{"compound": "amorphous InGaZnO4 of low density (5.53 g/cm³)", "system": "O atom (neighbours Ga at 1.82 Å (which has 4 O), In at 2.07 Å (4 O), In at 2.20 Å (5 O); 2.48 Å from the defect) at interstitial H (charge -1; as H on metal; nearest metals In at 2.0 Å, In at 2.0 Å, Zn at 2.4 Å, Zn at 2.9 Å and In at 3.1 Å)", "method": "HSE06 ΔSCF on r2SCAN geometries", "remark": "not checked against measurements; a learned potential made the glass; usually not the lowest form at this charge; without the cell's charged background, about 0.2 eV higher per unit of positive charge", "O 1s binding energy relative to the average for oxygen in the defect-free film [eV]": -0.41}